crystal  space group  functional  result
Rb₃(B₁₂H₁₂)I  R-3m  r²SCAN + spin-orbit coupling  valence spin splitting 0.00 meV; valence spin splitting coefficient α 0.00 eV Å; conduction spin splitting 0.00 meV; conduction spin splitting coefficient α 0.00 eV Å
VFe2Ni  P4/mmm  r2SCAN meta-GGA  mean interband ε2 from 800 to 2500 nm 33
BaPt₃In₂  P6/mmm  r2SCAN meta-GGA  interband ε2 (0.5 eV) 28; interband ε2 (0.75 eV) 38; interband ε2 (1 eV) 47; interband ε2 (1.25 eV) 31; interband ε2 (1.5 eV) 20; interband ε2 (2 eV) 12
Fe3Co  Pmma  r2SCAN meta-GGA  reflectance (450 nm) 51 %; reflectance (550 nm) 53 %; reflectance (633 nm) 55 %; reflectance (650 nm) 55 %
SbPS  P1  HSE06 hybrid DFT  calculated least direct gap 1.83 eV; calculated band gap with spin-orbit coupling 1.46 eV; calculated least direct gap with spin-orbit coupling 1.74 eV
C₁₈H₁₇NO  P-1  r²SCAN+rVV10  quadrupole coupling size (N) 4.38 MHz; highest NQR line (N) 3.42 MHz
Cu2CoBr4  I-42m  r²SCAN+U+rVV10  distance to the next valence band of its spin 0.00 eV
Ca₂HfSnO₆  P2₁/c  r2SCAN meta-GGA  distance to the next valence band 0.00 eV
MgCrF₄  C2/c  r²SCAN+U  electron effective mass 6.90 m_e
Ca₃Sb₄  Cmcm  r²SCAN+rVV10  states at Fermi level with spin-orbit coupling 0.40 per eV per atom
CeU₂O₇  C2/m  r²SCAN+U  electrons per atom (filled shells, U 5f) 2.4; band centre from the valence band top (filled shells, U 5f) -2.01 eV; electrons per atom (filled shells, O 2p) 4.6; band centre from the valence band top (filled shells, O 2p) -3.42 eV
Ba₂GeSe₂S₂  P2₁/m  r²SCAN+rVV10 shifted to the HSE06 gap  refractive index at 589 nm (along b) 2.35; refractive index at 589 nm (nearly perpendicular to the bc plane) 2.37; refractive index at 589 nm (at 5° from c) 2.48
TiTaZn  Cmme  r2SCAN meta-GGA  reflectance (450 nm) 51 %; reflectance (550 nm) 52 %; reflectance (633 nm) 53 %; reflectance (650 nm) 54 %
PdPtZn2  Fm-3m  r2SCAN meta-GGA  volume 14.0 Å³/atom
Na₆CrP₄  P6₃mc  r2SCAN meta-GGA  mean Bader charge (Na) 0.82 e; mean Bader charge (Cr) 0.91 e; mean Bader charge (P) -1.46 e
Mg2Ag8Ga  C2/m  r2SCAN meta-GGA  plasma frequency 6.94 eV; rms Fermi velocity 11.0 ×10⁵ m/s; resistivity times mean free path 11.7 ×10⁻¹⁶ Ω m²; lowest plasma frequency 6.59 eV; highest plasma frequency 7.14 eV; resistivity times mean free path along best axis 11.0 ×10⁻¹⁶ Ω m²